Calculated properties

Formula & System & Theory & Remark & Result \\
\hline
reaction Ta(CH$_{3}$)$_{3}$Cl$_{2}$(g) + Si$_{2}$H$_{6}$(g) → Ta(SiH$_{3}$)(CH$_{3}$)$_{3}$Cl(g) + SiH$_{3}$Cl(g) & - & ωB97M-V//ωB97X-D3(BJ) & not checked against measurements & enthalpy of activation at 298 K (singlet pathway, from separated reactants) 171.1 kJ mol⁻¹ \\
the gas-phase reaction TaCl4(O2CH) → TaHCl4 + CO2 & - & ωB97M(2)//PBE0-D3(BJ) & not checked against measurements & ΔH‡ (298 K), one step 145.1 kJ mol⁻¹ \\
gas-phase reaction Al(CH3CH(CH2)CH3)2(Me-amd) → Al(CH3CH(CH2)CH2)(Me-amd) + CH3CH(CH3)CH3 & Me-amd: N,N'-dimethylacetamidinate & r²SCAN+rVV10//PBE0-D3(BJ) & the same calculation in ωB97M-V missed its lab check on main-group barriers & enthalpy of activation at 298 K for a single step 221.1 kJ mol⁻¹ \\
the gas-phase reaction cyclo[C(CH3)(SiI3)CHCHCHCH] → cyclo[C(CH2)CHCHCHCH] + SiHI3 & - & rev-vdW-DF2//PBE0-D3(BJ) & the same calculation in ωB97M-V missed its lab check on main-group barriers & enthalpy of activation at 298 K for a single step 279.8 kJ mol⁻¹ \\
the gas-phase protolysis CoCp(CO)2 + HI → CoI(CO)2 + CpH & - & r²SCAN-D4//ωB97X-D3(BJ) & the same calculation in ωB97M-V missed its lab check on activation energies & H(TS) − H(separated reactants) at 298 K on the triplet (S = 1) surface 88.5 kJ mol⁻¹ \\
gas-phase reaction Mo(thd)3 + H2 → MoH(thd)2 + Hthd & thd: 2,2,6,6-tetramethyl-3,5-heptanedionato & ωB97M(2)//PBE0-D3(BJ) & not checked against measurements; the saddle lies below the separated products; oxidative addition wasn't searched & enthalpy of activation at 298 K (one step, relative to separated reactants) 145.2 kJ mol⁻¹ \\
gas-phase reaction Mo(OEt)6 + NH3 → Mo(NH2)(OEt)5 + EtOH & - & ωB97M-V//PBE0-D3(BJ) & not checked against measurements; the barrier from the reactants' complex may be much higher & enthalpy of activation at 298 K (one step, relative to separated reactants) 94.0 kJ mol⁻¹; ΔG‡ (298 K, 1 bar), one step, relative to separated reactants 145 kJ mol⁻¹; ΔG‡ (500 K, 1 bar), one step, relative to separated reactants 180 kJ mol⁻¹; ΔG‡ (700 K, 1 bar), one step, relative to separated reactants 213 kJ mol⁻¹ \\
gas-phase reaction of WCl$_{5}$ with HN(CH$_{3}$)$_{2}$ to form W(N(CH$_{3}$)$_{2}$)Cl$_{4}$ by proton transfer and HCl elimination & - & PBE0-D3(BJ)//ωB97X-D3(BJ) & the same calculation in ωB97M-V missed its lab check on activation energies; strong spin-orbit coupling is left out & activation enthalpy at 298 K relative to the separated reactants on the doublet surface 8.9 kJ mol⁻¹ \\
gas-phase reaction Ru(allyl)2(CO)2 + H2 → Ru(allyl)H(CO)2 + propene & - & ωB97M-V//PBE0-D3(BJ) & not checked against measurements; oxidative addition wasn't searched & enthalpy of activation at 298 K (one step, relative to separated reactants) 111.7 kJ mol⁻¹; ΔG‡ (298 K, 1 bar), one step, relative to separated reactants 142 kJ mol⁻¹; ΔG‡ (500 K, 1 bar), one step, relative to separated reactants 164 kJ mol⁻¹; ΔG‡ (700 K, 1 bar), one step, relative to separated reactants 187 kJ mol⁻¹ \\
gas-phase reaction SeH(nPr) → SeH2 + propene & - & ωB97M-V//PBE0-D3(BJ) & not checked against measurements & ΔH‡ (298 K), one step 275.7 kJ mol⁻¹; Δ‡G (one step, 298 K, 1 bar) 273 kJ mol⁻¹; Δ‡G (one step, 500 K, 1 bar) 271 kJ mol⁻¹; Δ‡G (one step, 700 K, 1 bar) 268 kJ mol⁻¹ \\
gas-phase reaction CH3CH2SH + SiH(NH2)3 → H2 + Si(NH2)3(SCH2CH3) & second reactant: a molecular model of a hydride on nitride; surface modeled: silicon nitride & PW6B95-D3(BJ)//ωB97X-D3(BJ) & not checked against measurements & enthalpy of activation at 298 K (singlet pathway, from separated reactants) 143.9 kJ mol⁻¹ \\
gas-phase reaction GeCl3(OEt) → GeHCl3 + MeCHO & - & ωB97M(2)//PBE0-D3(BJ) & not checked against measurements & ΔH‡ (298 K), one step 283.2 kJ mol⁻¹ \\